Formula; Space group; System; Theory; Remark; Calculated band gap [eV]; observed
CN6O; Pnma, #62; at 1 GPa; vdW-DF3-opt1; -; 3.40; -
LuTeF; Cmcm, #63; -; DD-RSH-CAM; -; 2.48; -
calcium titanium hydride CaTiH5; Imma, #74; -; HISS; doubtful; 2.19; -
intermetallic Mg4In4Sn; Cm, #8; -; OFR2; -; 0.00; -
C6H12N2PdS4; P-1, #2; at 1.5 GPa; r2SCAN+D3(BJ); -; 2.24; -
strontium zirconium oxide Sr4Zr3O10; I4/mmm, #139; -; HSE06 hybrid DFT; -; 4.78; -
inverse perovskite Sr3GeO; Pnma, #62; at 4 GPa; DFT (PBEsol); doubtful: the gap is so narrow that the bands may be crossed or inverted; 0.14; -
Cs2TeO2F4; I4/mmm, #139; -; B3PW91; -; 5.62; -
strontium titanium iron oxide Sr3TiFe2O9; P4/mmm, #123; -; PBEsol+DMFT; -; 0.00; -
iron titanium oxide Fe2TiO4; Fd-3m, #227; -; WC; -; 0.00; band gap = 2.12 eV
intermetallic BaSrMg5Cu5; Pmmm, #47; -; DFT (PBEsol); -; 0.00; -
palladium nickel germanide PdNiGe2; P21/m, #11; uniaxial strain ∥ [001]: -2.4%; TASK; -; 0.00; -